crystal  system  theory  remark  net Mo growth per cycle (100 °C) [atoms/nm²]
thermal ALD of Mo on Mo(110) from Mo(CH2CHCH2)Cp(CO)2, then H2  doses: 10 Pa for 2 s then 100 Pa for 10 s, with 5 s purges  a mean-field microkinetic model on r2SCAN+rVV10//rev-vdW-DF2 (worse than guessing on published processes)  this model missed its lab check; the precursor already loosens a ligand as it lands; the model has no sink for the precursor's carbon, so any that stays limits growth; no growth of Mo, with solid C favoured; that may be false, as this functional puts deposition too far uphill  0.00